First-principles data

Q: What does LAK on r2SCAN geometries give for an O atom (bonded to 1 In, 1 Ga and 1 Zn; 3.90 Å from the defect) at interstitial H (charge +1; as a hydroxyl; nearest metals In at 2.8 Å, Zn at 2.9 Å, In at 3.0 Å, Zn at 3.0 Å and In at 3.1 Å) in amorphous InGaZnO4 of low density (5.24 g/cm³) (remark: such values missed their lab check; a learned potential made the glass; includes a lasting rearrangement of the glass)?
A: The oxygen-17 quadrupolar coupling C_Q is 5.40 MHz.

Task: estimate the LAK on r2SCAN geometries result for an O atom (bonded to 3 Ga; 4.00 Å from the defect) at interstitial H (charge -1; as H on metal; nearest metals Zn at 1.7 Å, Ga at 1.7 Å, Zn at 3.1 Å, Ga at 3.2 Å and Zn at 3.2 Å) in a-Ga-Zn-O (cation ratio Ga:Zn = 5:1) (remark: such values missed their lab check; a learned potential made the glass; usually not the lowest form at this charge; includes a lasting rearrangement of the glass).
Answer: oxygen-17 quadrupolar coupling C_Q 5.39 MHz